the reaction H2O* → OH* + H* on Ir(211) precovered with 1.6 hfac per nm², 1.82 nm² cell, hfac: hexafluoroacetylacetonate / harmonic transition-state theory on RPBE//rev-vdW-DF2 / log10 of the rate constant of the forward reaction in s⁻¹ at 200 °C: 7.2 / log10 of the rate constant of the forward reaction in s⁻¹ at 300 °C: 8.3 / log10 of the rate constant of the forward reaction in s⁻¹ at 400 °C: 9.1 / log10 of the reverse rate coefficient in s⁻¹ per surface site at 300 °C, for unit coverages of the reacting species: 2.5